Calculated properties

Compound; Space group; Theory; Result
Sc2HfZnN; P4/mmm; r2SCAN; "nitrogen 2p occupation number per atom 4.2; barycentre of the filled part of the N 2p band referenced to the Fermi energy -4.90 eV"
orthorhombic Sc3Mg2Pd; Cmmm; r2SCAN; "scandium 3d occupation number per atom 2.0; barycentre of the filled part of the Sc 3d band referenced to the Fermi energy -1.40 eV; palladium 4d occupation number per atom 9.3; barycentre of the filled part of the Pd 4d band referenced to the Fermi energy -3.66 eV"
SrPd3O6; Cmmm; r2SCAN; "palladium 4d occupation number per atom 8.1; barycentre of the filled part of the Pd 4d band referenced to the Fermi energy -3.68 eV; oxygen 2p occupation number per atom 4.9; barycentre of the filled part of the O 2p band referenced to the Fermi energy -3.73 eV"
monoclinic Pt9SnSb2; P2/m; r2SCAN; "antimony 5s occupation number per atom 1.7; barycentre of the filled part of the Sb 5s band referenced to the Fermi energy -10.40 eV; antimony 5p occupation number per atom 3.0; barycentre of the filled part of the Sb 5p band referenced to the Fermi energy -5.78 eV"